Computed values

DFT-r2SCAN gives an additional H atom in a-Ti42C17N41 (not ZPE-corrected, mean across cells) (remark: not checked against measurements; for H in metallic glasses such barriers are mostly above the measured ones; a learned potential made the glass) an activation energy of permeation (per atom, from H2 gas) of 1.14 eV and an activation energy of diffusion of 1.67 eV.
HSE06+D3(BJ)//r2SCAN+rVV10 gives a 2-atom Fe cluster on α-cristobalite SiO2(101) with 2.4 OSiMe3 and 2.4 OH per nm² (lowest form found, unreacted with the surface) (remark: the same calculation in r2SCAN+rVV10 missed its lab check; may include a change of the surface itself; an atom lies within the surface; rests on an intact structure that is metastable against reacting with the surface; the flat form isn't level) a binding energy per atom against isolated adatoms (positive if bound) of 0.26 eV, an energy to detach one atom as an isolated adatom of 0.52 eV and a binding energy per atom against free atoms (positive if bound) of 0.81 eV.
r2SCAN+rVV10 predicts that the band of the Al-O stretch of OH bonded to Al (mixed with the bend of OH bonded to Al; 3 modes per cell) at the reacting site before the step O-H* + Hf(NMe2)4 → O-Hf(NMe2)3* + HNMe2 on AlN(10-10), with one OH on each top Al and one H on each top N (0.9 nm² cell) (remark: not checked against measurements) has an infrared intensity (per cell, field normal to the surface) of 200 km/mol.
HSE06 ΔSCF on r2SCAN+rVV10 geometries predicts that an F atom (in F6W; bonded to W; one of 2 alike) of reacted WF6 (split into F5W (on O and Zn) and F (on Zn)) on wurtzite ZnO(10-10) face after fluorination to 11.9 F atoms per nm² (surface coverage 0.75 nm⁻²) (remark: its lab check passed, but had no case like this; the surface is metastable, as it has a lower form; other products may be lower; less sure, as electrons probably drifted into a level that the hole pulls down) has a core-level F 1s binding energy (from the vacuum level of the adsorbate-free surface, calibrated to one measured line) of 692.26 eV.
DFT-r2SCAN gives an additional C atom in a-Ti47N33O20 (one periodic cell, energetically preferred site, d(Ti) = 2.04, 2.11, 2.12, 2.18, 2.21, 2.24 Å) (remark: a most stable site has a host atom moved to another place, and a lower one may have been missed; a learned potential made the glass) a Bader charge of C of -2.02 e, a rough partial volume of C of 2.5 Å³ and a largest displacement of a host atom (one of N) of 2.80 Å.
DFT-r2SCAN predicts that Nb on Hf's site in amorphous Hf41Si11N48 (mean over sites) (remark: not checked against measurements; a learned potential made the glass) has a substitution energy (against bulk Nb and bulk Hf) of 1.41 eV.
RPBE ΔSCF on r2SCAN+rVV10 geometries gives a C atom (bonded to H and 2 C, and to Ru of the surface; one of 4 alike) of intact adsorbed NiCp2 on bare Ru(0001) (coverage 0.99 per nm²) (remark: not checked against measurements; partly dissociated, with a bond stretched by over 18%) a core-level C 1s binding-energy shift (relative to C bonded to 4 H in gaseous CH4, after adding the adsorbate-free surface's work function) of -2.07 eV.
RPBE//r2SCAN+rVV10 gives H-terminated 4H-SiC(000-1) (one H per top C) with 1.0 H per nm² replaced by Cl (0.98 nm² surface cell) (remark: on the hexagonally stacked one of this polytype's two terraces; r2SCAN+rVV10 missed its lab check on level shifts) a shift of the vacuum level from the unmodified surface (against the potential deep in the slab) of 0.45 eV.
DFT-HSE06 gives an O vacancy with added NH near the interface of SiO2 on the polar faces of GaN (0.7 Å into the amorphous SiO2 from interface 1, the Ga face, (0001), of GaN against SiO2) (remark: one site in one model) a net spin moment (charge state +1) of 1 μB and a largest Hirshfeld spin of one atom, on N (charge state +1) of 0.72 μB.
HSE06 on r2SCAN geometries predicts that a Ga atom (bonded to 4 O; 2.27 Å from the defect) at interstitial H (charge -1; as a hydroxyl; nearest metals Ga at 2.3 Å, Zn at 2.4 Å, Zn at 2.5 Å, Zn at 2.6 Å and In at 2.6 Å) in a-InGaZnO4 obtained at a quenching rate of 3 K ps⁻¹ (remark: such values missed their lab check; a learned potential made the glass; it may ionize in a larger cell; metals trap two of the electrons, and in HSE06 such forms are almost never as stable as charge +1) has a quadrupole coupling C_Q of ⁷¹Ga of 15.9 MHz.
DFT-r2SCAN predicts that cleavage through a sheet of Re on Al sites in the (111) plane of Al in Fm-3m (3.63 Re per nm² or 1 per 4 primitive cells of the plane, neutral cell, cut between atomic planes 2.30 Å apart, with Re in the crystal before cleaving) (remark: estimated from the stress that remains) has an expansion normal to the sheet of -0.10 Å.
ωB97M-V/C-PCM//B3LYP-D4 gives hydrolytic scission of the Si–C bond of Si(OSiH3)(OH)2–CH3, a molecular model of low-k organosilicate glass, promoted by ethylenediamine (EDA) in water (explicit solvation by 3 further H2O, 1 mol dm⁻³ etchant, by an associative mechanism) (remark: this method missed its lab check) a Gibbs energy of the reactant complex relative to the separated reactants (25 °C) of 7.7 kJ/mol, a Gibbs energy of the first transition state relative to the separated reactants (Si-O forms and H transfer, 25 °C) of 64.2 kJ/mol, a Gibbs energy of the intermediate relative to the separated reactants (adduct, 25 °C) of 50.6 kJ/mol, a Gibbs energy of the second transition state relative to the separated reactants (Si-C breaks and H transfer, 25 °C) of 148.0 kJ/mol and a Gibbs energy of the product complex relative to the separated reactants (25 °C) of -79.8 kJ/mol.
DFT-HSE06 gives the niobium–vacancy complex (NbZr–VO) in monoclinic zirconia (charge 0, spin 1/2, on the O site with 4 Zr at a mean 2.21 Å, about C1 symmetry, nucleus: Zr with 6 O at 2.07 to 2.22 Å, 3.39 Å from the atom with the most spin) a net spin on the atom (in its Voronoi cell) of -0.011 electrons, a net s spin on the atom (in its PAW sphere) of -0.002 electrons, a net p spin on the atom (in its PAW sphere) of -0.001 electrons and a net d spin on the atom (in its PAW sphere) of -0.003 electrons.
binary-encounter-Bethe (BEB) theory on G0W0 levels//ωB97X-D3(BJ) predicts that gaseous YH2 (name: yttrium dihydride) (remark: not checked against measurements) has a peak total electron-impact ionization cross section of 7.43 Å² and an electron energy at the peak of the ionization cross section of 48 eV.
r2SCAN+rVV10 predicts that the reaction Si-C + HCl → Si-Cl + H-C of one molecule with one Si-C bond in SiOCN glass (H atomic fraction 11%, model stoichiometry Si40O40N18C10H14) (at one 2.03 Å bond picked for a low transition state, with the attacked Si bonded to 1 O, 1 N and 2 C, and the leaving C to 4 Si at angles of 99°, 115° and 116° to the bond, at the transition state) (remark: the glass is a bond-switching model; the highest of 2 saddles) has a Bader charge of the attacked Si of 2.88 e, a Bader charge of the leaving C of -2.41 e, a Bader charge of the molecule's Cl of -0.64 e and a Bader charge of the transferred H of 0.29 e.
DFT-r2SCAN gives scandium trialuminide (Al3Sc) in Pm-3m, cubic (L12, pulled along [221], free to relax laterally and in shear) a transverse strain (perpendicular to the load and to [1-10], at 1% tensile strain) of -0.1 %, a transverse strain (perpendicular to the load and to [1-10], at 2.5% tensile strain) of -0.4 %, a transverse strain (perpendicular to the load and to [1-10], at 5% tensile strain) of -0.7 %, a transverse strain (perpendicular to the load and to [1-10], at 7.5% tensile strain) of -1.1 %, a transverse strain (perpendicular to the load and to [1-10], at 10% tensile strain) of -1.9 % and a transverse strain (perpendicular to the load and to [1-10], at 12.5% tensile strain) of -2.5 %.
PBE0-D3(BJ)//ωB97X-D3(BJ) gives the gas-phase electron-impact dissociative ionization Cr(CO)5(PF3) + e⁻ → PF3⁺ + Cr(CO)5 + 2e⁻ (remark: not checked against measurements) a thermochemical threshold energy at 0 K of 12.98 eV.
r2SCAN+rVV10 gives a shorted metal/Zn0.67Mg0.33O/metal structure ((0001)-oriented wurtzite film, Ti(0001) electrodes) (8-cation-layer film, minority cations ordered in zigzag chains, hcp-Ti electrodes strained to the film lattice, monodomain) (remark: not checked against measurements; an electrode reconstructed; an interface reacted; a band edge is near the Fermi level in r2SCAN+rVV10, so carriers may spill into the film) an out-of-plane zero-field polarization of the structure in the film's middle (counted from the layered hexagonal structure) of 83.5 μC/cm² and an electric displacement field in the film's middle of 84.0 μC/cm².
r2SCAN on r2SCAN+rVV10 geometries predicts that an F atom (in F5W; bonded to W) of the adsorbed product of the step O-H* + WF6 → O-WF5* + HF on OH/H-terminated Ge(100)-(2×1) (one of each per dimer, all OH on the same side of the dimer row) (surface coverage 0.78 nm⁻²) (remark: the product may have lower forms) has a Bader charge of F (ground state) of -0.62 e.
r2SCAN+rVV10 predicts that acetic acid adsorbed on bare Si(111), with adatoms and rest atoms (2×2) (coverage 0.65 × 10¹⁴ cm⁻², molecular state) (remark: at best metastable, as a reacted form is lower in r2SCAN+rVV10; a bond of the surface opens; some Bader basins are ill defined) has a net Bader charge on the adsorbate of -1.49 e.
PBEsol on HSE06 geometries gives an As dangling bond (backed by two Ga and one In) with added F (charge 0; 0.9 Å into the In0.5Ga0.5As from the interface; nearest its centre are As at 0.9 Å, F at 0.9 Å and Ga at 2.6 Å) in a stack of Al2O3 layer on the (110) surface of In0.5Ga0.5As (remark: atoms' shifts narrowly missed their lab check; one small model of the interface; the alloy is an ordered stand-in) an initial-state As 3d binding-energy shift caused by the defect (one atom 3.9 Å from the defect's centre, the higher in value of 2 sorts there) of 0.14 eV, an initial-state As 3d binding-energy shift caused by the defect (one atom 4.0 Å from the defect's centre) of 0.07 eV, an initial-state In 3d binding-energy shift caused by the defect (one atom 4.4 Å from the defect's centre) of 0.09 eV, an initial-state As 3d binding-energy shift caused by the defect (one atom 4.5 Å from the defect's centre) of 0.07 eV, an initial-state Al 2p binding-energy shift caused by the defect (one atom 4.6 Å from the defect's centre) of 0.17 eV and an initial-state O 1s binding-energy shift caused by the defect (one atom 4.7 Å from the defect's centre) of 0.13 eV.
r2SCAN+rVV10//rev-vdW-DF2 gives SiH3SiH2SiH2 coadsorbed with a pre-existing acetylacetonate adlayer (2.6 acac per nm²) on a Co/Si-terminated CoSi(100) slab (1.56 nm² cell, acac: acetylacetonate) (remark: the same calculation in rev-vdW-DF2 missed its lab check on clean surfaces; an adsorbate has partly split; an adsorbed state may be short-lived; the clean surface was searched harder than the layer; the slab's lower magnetic state isn't used; the clean surface's cell may differ in width) a change in adsorption energy from the clean surface (positive if weaker) of 2.43 eV.
DFT-r2SCAN predicts that Si on the Al site at the coincidence interface between RuAl(110) and O-terminated α-quartz SiO2(0001) (1 solute per 1.26 nm², 10:6 surface unit cell match, twist angle 0°, SiO2 strain 1.1% and -1%) (remark: this method missed its lab check; an idealized interface, with no sites tried inside the SiO2; the partner has distorted; may not be fully relaxed; the host has moments that may be an artifact; the interface was relaxed in a higher electronic state; the conductor would break within itself first; the fracture surfaces are metastable; the bare oxygen-rich face may have a lower form) has a Rice-Wang change in the work of separation per solute atom (negative if embrittling) (solute on the RuAl fracture surface) of 0.03 eV and a change in the work of separation per area (solute on the RuAl fracture surface) of 0.00 J/m².
DFT-HSE06 predicts that an N atom (bonded to 3 Si at 1.71 to 1.75 Å; 2.8 Å from the defect's centre; 6.4 Å into the amorphous Si3N4 from the other interface) at an N vacancy (charge +1; 6.2 Å into the amorphous Si3N4 from the interface) in a stack of SiO2-on-Si3N4 structure (remark: one small model of the interface) has an intrinsic-atomic-orbital (IAO) charge of N (ground state) of -1.10 e.